Computed values

Compound  Symmetry  Method  G_Hill [GPa]  VRH Young's modulus [GPa]  c11 [GPa]  c12 [GPa]  c13 [GPa]  c33 [GPa]
SnBaO₂Se  P4/mmm  MACE-MPA-0 (machine-learned potential)  42.56  107.3  147.3  76.92  26.26  129.8